Simulation summary

Q: What does r2SCAN+rVV10 give for a (10-12)-oriented surface of Al3 Cl12 Dy1 (P3₁12) (Cl termination above 2 Cl, from the bulk band edges) (remark: 4f levels left out)?
A: The valence band maximum below the vacuum level is 8.40 eV.

Q: What does DFT (r2SCAN) give for a vacancy of Hf next to interstitial H in HfO2 (Pca21) (remark: v_Hf–H_i(-5) may not be converged)?
A: The metastable ε(-4/-5) − E_v is 3.28 eV.

Q: What does r2SCAN+rVV10 with HSE06 band edges give for a Se antisite on the Br site in Br1 Cu1 Hg1 Se1 (Pmma) (Wyckoff 2e, x = 0.25, y = 0, z = 0.49, equilibrated with the competing phases the compound would decompose into) (remark: further charges may be stable)?
A: The defect formation energy at mid-gap is 0.68 eV.

Q: What does hybrid DFT (HSE06) give for a pair made of an interstitial Li atom and a Li-for-Ga substitution in beta-gallium sesquioxide (C2/m)?
A: The binding energy for E_F = E_v + E_g/2 (positive means attraction) is 1.77 eV, the binding energy for n-type limit, E_F = E_c (positive means attraction) is 1.77 eV and the binding energy for neutral pair from neutral constituents (positive means attraction) is 4.01 eV.